DFT results

With r2SCAN, we obtain for a neutral Ba interstitial in Ba2YPdO6 (Fm-3m) (40-atom cell, from the pure elements) a defect formation energy of 2.4 eV. With LDA, we obtain for Al1 B1 N1 P1 (11-20) (P3m1, no. 156) (9.5 Å slab) (remark: doubtful: it includes the strain energy of another functional's geometry) an E_surf of 1.6 J/m². With SevenNet-l3i5 (machine-learned potential), we obtain for Ge1 O10 Sb3 Sn1 (C2, no. 5) an isotropic shear modulus μ (Hill approximation) of 30.13 GPa, an E_Hill of 82.80 GPa, a highest phonon frequency at q = 0 for the cell used in the calculation of 620.6 1/cm, a Poisson's ratio (Voigt–Reuss–Hill average) of 0.374, a longitudinal sound velocity v_l (polycrystalline) of 4.975 km s⁻¹ and an isotropic aggregate V_S of 2.232 km s⁻¹. Calculations on bismuth on the hafnium site in hafnium zirconium titanium telluride HfZrTiTe₆ (P3m1, no. 156) (1-in-4 replacement) with HSE06+D3(BJ) yield a DOS near E_F (about ±0.4 eV) of 0.242 states/eV per atom. With HSE06, we obtain for a neutral vacancy on the tellurium sublattice in Be1 Se2 Te1 Zn2 (P3m1, no. 156) (24-atom simulation cell, with respect to the elemental phases) (remark: doubtful: it includes the strain energy of another functional's geometry) a defect formation energy of 4.0 eV. Calculations on neutral antisite antimony on the indium sublattice (site 1 of 3) in ordered InAs₀.₄Sb₀.₆ (C2/m, no. 12) (30-atom simulation cell, with respect to the elemental phases) with LDA (remark: doubtful: it includes the strain energy of another functional's geometry) yield a defect formation energy of 0.2 eV. With optB88-vdW, we obtain for a sheet of Hf3Zr2SSe9 (Cm) (1 layer) an ionization potential (IP) of 5.9 eV. Calculations on a neutral hydrogen interstitial in ytterbium magnesium germanide YbMgGe (Pnma, no. 62) (24-atom simulation cell, with respect to the elemental phases) with r2SCAN (remark: doubtful) yield a defect formation energy of -0.3 eV. Calculations on the strontium manganese rhodium germanide SrMnRhGe₂ (I-4m2, no. 119) with OFR2 yield a DOS near E_F (about ±0.2 eV) of 0.392 states/eV per atom, a spin polarization near the Fermi level of 10.33 % and a maximum local spin moment of 2.873 μB. With HISS, we obtain for Mn2Zn5 (C2/c) (remark: not the ground state) a magnetic moment of 1.2 Bohr magnetons per atom. Calculations on a 2D sheet of tantalum tungsten selenide TaWSe₄ (Pmma, no. 51) (1 monolayer) with HISS yield a work function φ of 5.6 eV. Calculations on the (010) surface of CoPdNi3 (Cm) (3.8 Å film) with HSE06 (remark: doubtful: the cells may be in different spin or electronic states, so their differences needn't come from the stated change) yield a work function φ of 4.3 eV. Calculations on neutral antisite copper on the aluminum sublattice in YCu₃Al₂ intermetallic (P6/mmm, no. 191) (cell size N_atoms = 36) with PBEsol yield a DOS near E_F (about ±0.4 eV) of 0.473 states/eV per atom. Calculations on MgCd3Zn2Se6 (Cm) with HSE06 yield an a-axis lattice constant of 15.63 Å, a cell parameter along the b axis of 4.208 Å, a unit cell dimension c of 10.05 Å, a density of 5.036 g cm⁻³, a mean nearest-neighbour distance of 2.535 Å and a β (conventional cell) of 105.6 °. With r2SCAN, we obtain for neutral antisite lithium on the lanthanum sublattice in double perovskite LiLa₂RuO₆ (40-atom simulation cell, with respect to the elemental phases) (remark: not the ground state) a defect formation energy of 7.7 eV. With MACE-MPA-0 (machine-learned potential), we obtain for tantalum on the tin site in stannite Cu₂HgSnSe₄ (1-in-4 replacement) an energy of substitution of -0.2 eV. Calculations on the (101) surface plane of SrRh₂Sn₂ intermetallic (I4/mmm, no. 139) (12.3 Å slab) with LDA (remark: doubtful: it includes the strain energy of another functional's geometry) yield an E_surf of 1.5 J/m². Calculations on Ti5Ge3O (P63/mcm) with HSE06 yield a DOS near E_F (about ±0.4 eV) of 0.383 states/eV per atom. Calculations on TaW₂Mo intermetallic (F-43m, no. 216) with r2SCAN yield an a-axis lattice constant of 6.380 Å. With M05-2X, we obtain for Sr2SbBr (R-3m) a calculated largest gap near E_F of 3.552 eV and a calculated electronic gap between occupied and empty levels of 3.552 eV. With HSE12, we obtain for ordered PbSe₀.₅Te₀.₅ (100) (Pmmn, no. 59) (8.8 Å slab) an ionization potential (IP) of 5.0 eV. Calculations on a neutral Sc vacancy (6-fold site) in Sc2ZnO4 (R3m) (28-atom cell) with PBEsol yield a net magnetic moment of the simulation cell (spin only) of 3 μB and a maximum local spin moment of 0.521 μB. Calculations on the (10-10) surface plane of vanadium zinc nitride V₂ZnN (P6₃/mmc, no. 194) (9.9 Å slab) with r2SCAN+rVV10 yield a work function φ of 4.2 eV. Calculations on a neutral vacancy on the tin sublattice (site 4 of 7) in ordered Sn₀.₅Ge₀.₅ (R3m, no. 160) (cell size N_atoms = 42) with HISS yield a DOS near E_F (about ±0.4 eV) of 0.155 states/eV per atom.